According to TASK, H interstitial close to the Ge(001)/Al2O3 interface (2.2 Å into the Ge from interface 2, the lower (001) face of Ge against Al2O3, bonded to 1 O at charge +1, bonded to 1 Ge at charge -1) (remark: one site in one model; a metastable level in HSE06; the same calculation in HSE06 missed its lab check) has a 0/-1 CTL with respect to the VBM of Ge of 0.34 eV.

At the HISS level, the Ge_2O≡Ge• dangling bond with added SH, near the HfO2/Ge(001) interface (0.3 Å into the Ge from interface 2, the lower (001) face of Ge against HfO2) (remark: one site in one model; a lower structure may be missing; the passivant also bonds to other atoms; a nearby site is lower; a lower state of another sort isn't counted; the same calculation in HSE06 missed its lab check) shows a +2/0 CTL with respect to the VBM of Ge of 0.22 eV.

At the r2SCAN level, a vacant Ge site near the boundary between GeO2 and a Ge(001) substrate (2.1 Å into the Ge from interface 1, at a site bonded to 4 Ge) (remark: one site in one model; one charge is only metastable; the defect moves or rebonds away from this site; includes a wider rearrangement of the stack; not converged with the cell's size; the same calculation in HSE06 missed its lab check) shows a -2/-3 CTL with respect to the VBM of Ge of 1.36 eV.